Simulation summary

1. Ba2HfS2Se2 (I4/mmm): PBEsol0 computed band gap E_g 2.0 eV
2. Ta3Rh5 (#65), (001) plane strained biaxially by +1.6%, remaining dimensions unchanged: HSE computed band gap E_g 0.0 eV
3. ordered Ta3Te1.5S0.5 (#38), -2% uniaxial deformation along [010]: HSE06+D3(BJ) computed band gap E_g 0.0 eV
4. MnPbAl2 (#139): GGA-PBEsol computed band gap E_g 0.0 eV